{"compound": "NbRhSb", "space_group": "F-43m", "method": "GGA-PBEsol", "bulk modulus [GPa]": 172}
{"compound": "Ta3Zr5", "space_group": "P4/mmm, No. 123", "method": "GGA-PBEsol", "V/N [Å^3/atom]": 20.2}
{"compound": "Cl2I4K2Zr", "space_group": "C2/m, No. 12", "method": "evGW@r2SCAN", "computed band gap [eV]": 4.52}
{"compound": "GaNbPt", "space_group": "F-43m, No. 216", "method": "vdW-DF3-opt1", "V/N [Å^3/atom]": 18.1}
{"compound": "AgSb2Ti6", "space_group": "P-62m, No. 189", "method": "PET-OMAD-S (machine-learned potential)", "lowest zone-center optical phonon frequency (negative if imaginary) [cm⁻¹]": 99.99}
{"compound": "Al2GaN4Sc", "space_group": "P3m1, No. 156", "method": "r2SCAN+D3(BJ)-ATM", "V/N [Å^3/atom]": 11.5}
{"compound": "cubic antiperovskite AlLa3N", "method": "r2SCAN-L", "computed band gap [eV]": 0.00}
{"compound": "ε1-Cu3Ge", "space_group": "Pmmn", "system": "-0.5% uniaxial strain along [001]", "method": "r²SCAN", "lowest zone-center optical phonon frequency (negative if imaginary) [cm⁻¹]": 105.3}
{"compound": "coesite (SiO2)", "space_group": "C2/c", "method": "HSE06", "computed band gap [eV]": 7.73, "experimental value": "SiO2 (phase not stated): band gap = 9.0 eV (indirect)"}
{"compound": "ZrCo2Si2", "space_group": "I4/mmm", "method": "GGA-PBEsol", "(ρλ)_c [10⁻¹⁶ Ω m²]": 8.309}
{"compound": "MgO2Zn", "space_group": "P4/nmm, No. 129", "system": "P = 4 GPa", "method": "PBEsol on HSE06 bands + SOC", "direction-averaged μ_e at 300 K [cm² V⁻¹ s⁻¹]": 276.1, "μ_n (⊥ c, T = 300 K) [cm² V⁻¹ s⁻¹]": 283.2, "μ_e along c at 300 K [cm² V⁻¹ s⁻¹]": 262.1}
{"compound": "CaO6Pb2Pt", "space_group": "Cmmm, No. 65", "system": "+1.5% strain applied along the [100] axis", "method": "MACE-MPA-0 (machine-learned potential)", "elastic strain energy [meV atom⁻¹]": 1.463, "σ (uniaxial, tension positive) [GPa]": 2.108}
{"compound": "PtSnSeS2", "space_group": "C2/m", "method": "r²SCAN", "computed band gap [eV]": 1.33}
{"compound": "Br3PSr3", "space_group": "Pm-3m, No. 221", "method": "LDA", "computed direct gap E_g,dir [eV]": 1.374}
{"compound": "Au2SiTe3", "space_group": "Cmc21", "method": "r2SCAN+rVV10", "V/N [Å^3/atom]": 29.9}
{"compound": "RhRu2", "space_group": "P-6m2, No. 187", "method": "HSE06", "V/N [Å^3/atom]": 13.3}
{"compound": "AgAlHg2Te4", "space_group": "I-42m, No. 121", "method": "LDA", "remark": "doubtful: it includes the strain energy of another functional's geometry", "ΔE_f [eV per atom]": -0.21}
{"compound": "AlInP2", "space_group": "Pmm2, No. 25", "method": "GGA-PBEsol", "V/N [Å^3/atom]": 22.8}
{"compound": "HfN4Sc4Zr", "space_group": "C2/m, No. 12", "method": "GGA-PBEsol", "speed of sound (longitudinal, polycrystalline) [km s⁻¹]": 7.149, "transverse wave speed c_T in a polycrystalline solid [km s⁻¹]": 4.243, "θ_D^el [K]": 584.0}
{"compound": "lanthanum(III) sulfide", "space_group": "C2/c, No. 15", "method": "r²SCAN", "volumetric mass density [g/cm3]": 3.943, "average nearest-neighbour interatomic distance [angstrom]": 2.850, "a-axis lattice constant [angstrom]": 7.605, "b lattice parameter [angstrom]": 12.14, "lattice constant c [angstrom]": 7.252, "conventional unit-cell parameter β [degrees]": 109.8, "experimental value": "La2S3 (phase not stated): density = 4.91 g/cm³ (hexagonal)"}
{"compound": "Lu2NbSe8Ta", "space_group": "C2, No. 5", "method": "rev-vdW-DF2", "V/N [Å^3/atom]": 24.1}
{"compound": "Ce2N2Se", "space_group": "P-3m1", "system": "-3% biaxial strain in the (0001) plane", "method": "DD-r2SCANH", "computed band gap [eV]": 1.62}
{"compound": "Cl6SnZr", "space_group": "R-3, No. 148", "method": "HSE06", "computed band gap [eV]": 3.23}
{"compound": "BaCa3Se4", "space_group": "P4/mmm, No. 123", "system": "P = 2 GPa", "method": "r²SCAN", "V/N [Å^3/atom]": 28.1}